{"formula": "MgIn2SnO6", "sg": "No. 146", "xc": "DFT (PBEsol)", "volume [Å³/atom]": 12.0}